Q: What does HSE06 give for Pb substituting for Al in Al2C [P63/mmc] (1 in 36)?
A: The substitution energy is 3.29 eV.